Computed values

Ga2Ba3O6 (I4/mmm) was studied in r²SCAN, where its volume equals 15 Å³ per atom.
In5As3S3 (Pmm2) was studied in HSEsol, where its volume equals 28 Å³ per atom.